DFT results

With HISS, we obtain for Ti on Si's site next to a vacancy of N in β-Si3N4 (P63/m) (on the N site with 3 Si neighbours at a mean 1.73 Å, net spin 0 μB at charge +3 and 1 μB at charge +2, in a metastable form at charge +3) (remark: one charge is never the lowest (negative U); such values missed their lab check) a reorganization energy in charge state +3, from the optimized geometry of charge state +2 of 1.48 eV, a Huang–Rhys S of the final charge state +3 after a vertical transition at the geometry of charge state +2 of 41, an effective vibrational energy ħΩ of the charge +3 state along the +3/+2 configuration coordinate of 32 meV, a reorganization energy in charge state +2, from the optimized geometry of charge state +3 of 0.86 eV, a Huang–Rhys S of the final charge state +2 after a vertical transition at the geometry of charge state +3 of 19 and an effective vibrational energy ħΩ of the charge +2 state along the +3/+2 configuration coordinate of 37 meV.
With r2SCAN molecular dynamics, we obtain for the recoil ejection of AlCl from the surface of initially bare Al(111), then modified (added Cl: 4.8 per nm²) (kick along the outward normal to the group fragment of 1 Al and 1 Cl as a whole with ligands that it shared with its neighbours, which has 9 Al-Al and 1 Cl-Al bonds to the surface and whose Al lies 5.60 Å below the highest atom, 0.83 nm² cell at 0 K, one trajectory after a recoil of 5.005 eV, the departing fragment being the kicked atoms with any ligands that hung on them, less any that have broken away) a μ of the departing fragment within its integration spheres at 14.52 fs of 0.00 μ_B, a μ of the departing fragment within its integration spheres at 29.34 fs of 0.00 μ_B, a μ of the departing fragment within its integration spheres at 45.73 fs of 0.00 μ_B, a μ of the departing fragment within its integration spheres at 70.41 fs of 0.00 μ_B, a μ of the departing fragment within its integration spheres at 107.65 fs of 0.00 μ_B and a μ of the departing fragment within its integration spheres at 205.04 fs of 0.00 μ_B.
With r2SCAN+rVV10, we obtain for the band of the bend of OH bonded to Si (mixed with the motion of the slab's own bonds; the lower in wavenumber of 2 such; one mode per cell) at the reacting site after the step Mo(CO)6 → Mo(CO)5* + CO on alpha-cristobalite SiO2 (101) surface carrying 4.9 × 10¹⁴ single silanols/cm² (1.6 nm² surface cell) (remark: the product may have lower forms; less sure, as it couples to atoms that were held) a band composition (share of the assigned motion) of 66 %.
With r2SCAN molecular dynamics, we obtain for the recoil ejection of F from the surface of initially adsorbate-free Mo(100) slab with F added at an areal density of 5.1 nm⁻² (outward normal impulse on an outermost fluorine atom bound to the surface via 2 molybdenum neighbors, recoil energy 6.045 eV, one trajectory in a 0.79 nm² simulation cell at 0 K) (remark: the fragment may still share charge with the slab where its flight was stopped) a ΔPE at 7.06 fs of 0.94 eV, a ΔPE at 15.05 fs of 2.33 eV, a ΔPE at 22.84 fs of 3.28 eV, a ΔPE at 33.9 fs of 4.07 eV and a ΔPE at 46.8 fs of 4.46 eV.
Calculations on the aqueous-phase deprotonation reaction [Cr(C6H5O2)(H2O)4]²⁺ → [Cr(C6H4O2)(H2O)4]⁺ + H⁺ (ligand, in any protonation state: catecholate) with r2SCAN-D4/SMD//B3LYP-D4 with 12 explicit outer waters (remark: the same calculation in ωB97M-V/SMD missed its lab check; the method's mean absolute error on like measurements is 2.6 log units) yield a −log Ka at 25 °C of -1.6.
With RPBE+D4, we obtain for migration of W atoms through the bulk ruthenium lattice (remark: the same calculation in r2SCAN missed its lab check) an Em(W_Ru–V_Ru) of 2.44 eV.
Calculations on H diffusion along the coincidence interface of Mo(110) with TiN(001) (commensurate 12:10 interface supercell, rotated 26.2°, TiN strained -1.9%/-4.1%) with r²SCAN (remark: this method missed its lab check; an idealized interface) yield an energy difference between substitutional H and the most stable state of H there of 1.43 eV and an interstitial hydrogen energy relative to the most stable hydrogen state there of 0.00 eV.
Calculations on heavily carbon-doped GaP (F-43m, 1.5×10²¹ dopant atoms/cm³ on 6.25% of the gallium sites) (regularly spaced neutral dopants, constrained to the pristine r2SCAN cell, no SO coupling) with LAK on r2SCAN geometries (remark: not checked against measurements) yield a calculated minority-spin in-gap impurity band centroid above the valence band edge of 1.89 eV, a calculated E_bottom(in-gap impurity band, minority spin) − E_VBM of 1.38 eV, a calculated E_top − E_VBM of the minority-spin in-gap impurity band of 2.04 eV, a degree of filling of the minority-spin dopant band in the forbidden gap of 17 %, a percentage carbon character of the dopant-induced in-gap band in the minority spin channel of 18 % and a fraction of the minority-spin in-gap impurity band localized on the nearest neighbors of C of 34 %.